{"compound": "RhPd2Be2", "space_group": "I4/mmm", "method": "DFT-PBEsol", "electron-phonon-coupling-weighted log-average phonon energy [meV]": 19.6, "twice the first moment of the Eliashberg function α²F(ω) [meV²]": 236}
{"compound": "cubic NbO", "space_group": "Pm-3m", "method": "DFT-PBEsol", "electron-phonon-coupling-weighted log-average phonon energy [meV]": 26.7, "λ_L (clean limit) [nm]": 43, "clean-limit coherence length [nm]": 401, "relative width of the superconducting gap distribution on the Fermi surface [%]": 96, "twice the first moment of the Eliashberg function α²F(ω) [meV²]": 500}
{"compound": "ThCr2Si2-type BaRh2As2", "space_group": "I4/mmm", "method": "DFT-PBEsol", "electron-phonon-coupling-weighted log-average phonon energy [meV]": 12.8, "λ_L (clean limit) [nm]": 58, "clean-limit coherence length [nm]": 648, "relative width of the superconducting gap distribution on the Fermi surface [%]": 115, "twice the first moment of the Eliashberg function α²F(ω) [meV²]": 122}
{"compound": "Ra2AgO4", "space_group": "I4/mmm", "method": "DFT-PBEsol", "electron-phonon-coupling-weighted log-average phonon energy [meV]": 29.6, "twice the first moment of the Eliashberg function α²F(ω) [meV²]": 286}